Calculations on BiCd2O6Y (R3, No. 146) with r²SCAN yield a frequency of the lowest Γ-point optical mode (negative values denote imaginary frequencies) of 92.84 cm⁻¹, a ⟨ε∞⟩ of 4.766 and an isotropically averaged refractive index n(λ → ∞) of 2.183. Calculations on TiS (I41md) with CHGNet 0.3.0 (machine-learned potential) yield a frequency of the lowest Γ-point optical mode (negative values denote imaginary frequencies) of 107.6 cm⁻¹. With HSE06, we obtain for IrNbPtRh (Pmmm, No. 47) a frequency of the lowest Γ-point optical mode (negative values denote imaginary frequencies) of 117.7 cm⁻¹. With r²SCAN, we obtain for Y2Fe4Si3Ge (Amm2) a frequency of the lowest Γ-point optical mode (negative values denote imaginary frequencies) of 116.5 cm⁻¹. Calculations on Co2GaBiO6 (R3) with PBEsol (remark: not the ground state) yield a frequency of the lowest Γ-point optical mode (negative values denote imaginary frequencies) of 118.6 cm⁻¹. With r2SCAN+D3(BJ), we obtain for LaBrI2 (Cmcm) (+3% biaxial strain in the (010) plane, other dimensions held) a frequency of the lowest Γ-point optical mode (negative values denote imaginary frequencies) of 44.44 cm⁻¹. With MACE-MPA-0 (machine-learned potential), we obtain for NiO6V2 (C2/m, No. 12) a frequency of the lowest Γ-point optical mode (negative values denote imaginary frequencies) of 106.4 cm⁻¹. With PBEsol, we obtain for CdIn4P4Se (R3m, No. 160) ([1-100], [11-20] shear strain component = +3.6%) a frequency of the lowest Γ-point optical mode (negative values denote imaginary frequencies) of 31.24 cm⁻¹. With HSE06, we obtain for CuSnSr (P63/mmc, No. 194) (using the SrCuGe cell parameters) a frequency of the lowest Γ-point optical mode (negative values denote imaginary frequencies) of 17.56 cm⁻¹. Calculations on delafossite AgAlO2 (R-3m) (+2.4% biaxial strain in the (10-10) plane) with r2SCAN+D4 yield a frequency of the lowest Γ-point optical mode (negative values denote imaginary frequencies) of 97.41 cm⁻¹, a ⟨ε∞⟩ of 5.393 and an isotropically averaged refractive index n(λ → ∞) of 2.322. Calculations on O8TiZn6 (Fm-3m, No. 225) (-1.5% uniaxial deformation along [111]) with PBEsol yield a frequency of the lowest Γ-point optical mode (negative values denote imaginary frequencies) of 58.46 cm⁻¹, a ⟨ε∞⟩ of 5.337, an isotropically averaged refractive index n(λ → ∞) of 2.310 and a birefringence Δn (ne − no) of -0.018. With HSE06, we obtain for WPtNi2 (I-4m2) a frequency of the lowest Γ-point optical mode (negative values denote imaginary frequencies) of 146.5 cm⁻¹. Calculations on Hf2Mn3Ga (R-3m) (-0.5% biaxial strain in the (0001) plane) with PBEsol yield a frequency of the lowest Γ-point optical mode (negative values denote imaginary frequencies) of 112.7 cm⁻¹. Calculations on Al2GaN3 (Imm2, No. 44) ((001)-plane biaxial strain: +2%) with r²SCAN yield a frequency of the lowest Γ-point optical mode (negative values denote imaginary frequencies) of 232.5 cm⁻¹, an average κL at 300 K of 101.2 W/(m·K) and a mean phonon thermal conductivity κph at 300 K, excluding phonon-isotope scattering of 105.8 W/(m·K). With rVV10, we obtain for ZrSe5 (Cmcm) (remark: doubtful) a frequency of the lowest Γ-point optical mode (negative values denote imaginary frequencies) of 20.84 cm⁻¹. Calculations on CdI2-type S2Si (+1% strain along [11-20], no Poisson relaxation) with PET-OMat-S+D3(BJ) (machine-learned potential) yield a frequency of the lowest Γ-point optical mode (negative values denote imaginary frequencies) of 228.0 cm⁻¹. Calculations on CrB-type GeY with SevenNet-0 (machine-learned potential) yield a frequency of the lowest Γ-point optical mode (negative values denote imaginary frequencies) of 72.62 cm⁻¹. Calculations on BaSe3 (C2/m) with PBEsol yield a frequency of the lowest Γ-point optical mode (negative values denote imaginary frequencies) of -161.9 cm⁻¹. With PBEsol, we obtain for AcLuNa2Te4 (P2/m, No. 10) a frequency of the lowest Γ-point optical mode (negative values denote imaginary frequencies) of 37.84 cm⁻¹, a ⟨ε∞⟩ of 7.351 and an isotropically averaged refractive index n(λ → ∞) of 2.711. Calculations on KNaCdO2 (C2/m) (on the lattice of RbNaCdO2) with HSE06 yield a frequency of the lowest Γ-point optical mode (negative values denote imaginary frequencies) of 43.65 cm⁻¹. Calculations on ZrNi3Si2 (P6/mmm) with HSE06 (remark: doubtful) yield a frequency of the lowest Γ-point optical mode (negative values denote imaginary frequencies) of 111.7 cm⁻¹. With HSE12s, we obtain for Ca2N4SnZr (P2/m, No. 10) (at p = 4 GPa) a frequency of the lowest Γ-point optical mode (negative values denote imaginary frequencies) of 120.5 cm⁻¹. Calculations on AlNi2Y2 (Immm, No. 71) with PBEsol yield a frequency of the lowest Γ-point optical mode (negative values denote imaginary frequencies) of 128.5 cm⁻¹. Calculations on NScTi (P-6m2, No. 187) (using the ScZrN cell parameters) with HSE12s yield a frequency of the lowest Γ-point optical mode (negative values denote imaginary frequencies) of 66.89 cm⁻¹.